First-principles data

- Au3Cd [P63/mmc]: r2SCAN meta-GGA net magnetic moment μ 0.00 Bohr magnetons per atom
- thallium(I) oxide [P-3m1]: r2SCAN+rVV10 lowest optical phonon frequency at Γ 44 cm⁻¹, max. Gamma-point phonon frequency (incl. LO/TO splitting) 392 cm⁻¹, minimum eigenvalue of the static dielectric tensor 16.43
- AuTh2N2 [I4/mmm]: DFT (PBEsol) average volume per atom 20.0 A^3/atom
- PtTlPb [F-43m]: r2SCAN meta-GGA ΔHf -0.20 eV/atom
- KZn(SO4)Cl [P3]: r2SCAN meta-GGA ΔHf -1.75 eV/atom
- bismuth tellurochloride [P21/m]: derived from perturbation theory for the dielectric response (r2SCAN) partial birefringence nγ − nβ 0.373
- B1 neodymium monoselenide: r2SCAN+rVV10 theoretical density 7.02 g/cm^3, energy relative to competing phases -69 meV atom⁻¹, total density of states (TDOS) at EF 0.47 per eV per atom
- BaThN2 [P63/mmc]: r2SCAN, of the electrons alone, at long wavelengths optical index n 2.810, optical anisotropy Δn 0.034